{"compound": "Y2NbS5", "space_group": "Pnma", "method": "r2SCAN+rVV10", "total magnetic moment per atom [μB per atom]": 0.12}